We ran GGA-PBEsol on a neutral vacant Ca site ($\mathrm{Va_{Ca}}$) (site 2 of 3) in Ca$_{5}$VO$_{6}$ (space group C2/m) (36-atom cell) (remark: not the ground state) and found that its net spin moment of the cell is 7 μB and its largest spin moment on one atom is 2.210 μB.